Within r²SCAN+rVV10, La5As4Te (No. 12) is found to have a ρλ product along the least favorable axis of 47.2 ×10⁻¹⁶ Ω m².